* Ti2Ta3V3 in Immm, at 20 gigapascals: r²SCAN lattice constant a 3.080 Å, lattice constant b 4.284 Å, lattice constant c 17.68 Å, density 11.27 g/cm³, mean distance to the nearest neighbour 2.618 Å, shortest distance from V to its first shell of neighbours 2.598 Å
* Ti5Mo3 in P4/mmm, uniaxial [001] strain of -2.25%: r²SCAN lattice constant a 3.248 Å, lattice constant c 12.25 Å, density 6.772 g/cm³, mean distance to the nearest neighbour 2.685 Å, shortest distance from Ti to its first shell of neighbours 2.648 Å, longest distance from Ti to its first shell of neighbours 3.248 Å
* 1T-SiTe2 in P-3m1, uniaxial [11-20] strain of -1.5%: r2SCAN+D3(BJ) lattice constant a 3.792 Å, lattice constant c 6.745 Å, density 5.671 g/cm³, mean distance to the nearest neighbour 2.700 Å, shortest distance from Si to its first shell of neighbours 2.700 Å, longest distance from Si to its first shell of neighbours 2.718 Å; vs lab value: unstrained SiTe2 (CdI2 type, P-3m1): density = 4.39 g/cm³ (pycnometry)
* Fe5RuPd4 in Cmmm, -2% (100) biaxial strain: GGA-PBEsol lattice constant a 3.848 Å, lattice constant b 18.39 Å, lattice constant c 3.594 Å, density 10.52 g/cm³, mean distance to the nearest neighbour 2.557 Å, shortest distance from Fe to its first shell of neighbours 2.523 Å
* Ge9Sn in I-4, +1.6% (001) biaxial strain: r²SCAN lattice constant a 9.257 Å, lattice constant c 5.700 Å, density 5.252 g/cm³, mean distance to the nearest neighbour 2.494 Å, shortest distance from Ge to its first shell of neighbours 2.476 Å, longest distance from Ge to its first shell of neighbours 2.640 Å
* Ba3Ga2Ge2 in Immm: r²SCAN lattice constant a 4.336 Å, lattice constant b 5.086 Å, lattice constant c 19.80 Å, density 5.300 g/cm³, mean distance to the nearest neighbour 2.947 Å
* Pt6Ag2Zn in Fmmm, +2.4% (001) biaxial strain: r²SCAN lattice constant a 4.000 Å, lattice constant b 12.06 Å, lattice constant c 11.68 Å, density 17.12 g/cm³, mean distance to the nearest neighbour 2.762 Å, shortest distance from Ag to its first shell of neighbours 2.776 Å
* HfZrTi2S4Se4 in C2/m, at 2 gigapascals: r2SCAN+D3(BJ) lattice constant a 11.55 Å, lattice constant b 7.112 Å, lattice constant c 8.405 Å, density 5.304 g/cm³, mean distance to the nearest neighbour 2.491 Å, shortest distance from Se to its first shell of neighbours 2.550 Å
* NaIn2GaI4 in P2/m: GGA-PBEsol lattice constant a 8.062 Å, lattice constant b 4.646 Å, lattice constant c 8.201 Å, density 4.748 g/cm³, mean distance to the nearest neighbour 3.265 Å, β of the conventional cell 109.1 °
* In4Al3As4Sb3 in R3m: r²SCAN lattice constant a 4.328 Å, lattice constant c 74.59 Å, density 4.963 g/cm³, mean distance to the nearest neighbour 2.605 Å
* KRb2Ag3O6 in P2/m: HSE lattice constant a 4.865 Å, lattice constant b 5.999 Å, lattice constant c 7.108 Å, density 5.069 g/cm³, mean distance to the nearest neighbour 2.229 Å
* Zr2Ir2Al3Ga in Cm: r²SCAN lattice constant a 9.720 Å, lattice constant b 4.178 Å, lattice constant c 6.660 Å, density 8.810 g/cm³, mean distance to the nearest neighbour 2.575 Å, β of the conventional cell 90.26 °